Simulation summary

Crystal & Case & Theory & Remark & Spin-up minus spin-down s-electron count in the atomic PAW sphere [electrons] & α minus β p-electron population in the atom's PAW sphere [electrons] \\
\hline
a-InGaZnO4 obtained at a quenching rate of 270 K ps⁻¹ & O atom (neighbours Zn at 1.87 Å (which has 4 O), Zn at 1.93 Å (4 O), In at 2.09 Å (6 O); 2.57 Å from the defect) at interstitial H (charge 0; as H on metal; nearest metals Zn at 1.7 Å, Zn at 1.9 Å, In at 2.7 Å, Ga at 2.9 Å and Ga at 3.1 Å) & LAK on r2SCAN geometries & a learned potential made the glass; the structure isn't a minimum in HSE06; this form is never the stable one in HSE06 & 0.003 & 0.107 \\